DFT results

orthorhombic Nb10 Pd2 Ta1 Ti3 in Pmmm, #47 | PET-MAD-S 1.6 (machine-learned potential) | formation enthalpy: -0.04 eV/atom
tetragonal Cu1 In4 Mn3 in I4/mmm, #139 | DFT (PBEsol) (remark: not the ground state) | formation enthalpy: 0.21 eV/atom
orthorhombic As1 Rh1 Te1 in Pca21, #29 | DFT (PBEsol) | formation enthalpy: -0.53 eV/atom
monoclinic H2 Hf1 Se2 in C2/m, #12 | hybrid DFT (HSE06) | formation enthalpy: -0.92 eV/atom
tetragonal Sb1 Sr1 Y1 in I4/mmm, #139 | revTPSS (remark: doubtful: it includes the strain energy of another functional's geometry) | formation enthalpy: -0.91 eV/atom
orthorhombic In2 Pd2 Rh1 Sn1 Y3 in Amm2, #38 | OFR2 (remark: doubtful: it includes the strain energy of another functional's geometry) | formation enthalpy: -0.88 eV/atom
monoclinic Al6 As5 Ga4 P2 Sb3 in C2, #5 | hybrid DFT (HSE06) | formation enthalpy: -0.46 eV/atom
tetragonal Cs2 F5 O1 Sb1 in I4mm, #107 | hybrid DFT (HSE06) | formation enthalpy: -2.51 eV/atom
monoclinic C4 Ru1 Sr3 in C2/m, #12 | r²SCAN+SOC (remark: doubtful: it includes the strain energy of another functional's geometry) | formation enthalpy: -0.16 eV/atom
Mo2ReS5Te in Cm, sheet, 1 layer | rVV10 | formation enthalpy: -0.56 eV/atom
orthorhombic Ca1 N2 Zr1 in Imma, #74 | DFT (PBEsol) | formation enthalpy: -1.54 eV/atom
rhombohedral Ba1 Ir1 in R-3m, #166 | DFT (r2SCAN) | formation enthalpy: -0.30 eV/atom
triclinic S4 Si1 Sn3 Te4 in P1, #1 | DFT (LDA) (remark: doubtful: it includes the strain energy of another functional's geometry) | formation enthalpy: -0.22 eV/atom
monoclinic I6 Se2 Sr6 Te1 in C2/m, #12 | r²SCAN+D3(BJ) | formation enthalpy: -2.22 eV/atom
CoNi3Cu2 in P3m1 | BEEF-vdW (remark: doubtful: it includes the strain energy of another functional's geometry) | formation enthalpy: 0.03 eV/atom
monoclinic Ge2 Ir7 Ni1 Sn2 in Cm, #8 | SevenNet-l3i5 (machine-learned potential) | formation enthalpy: -0.08 eV/atom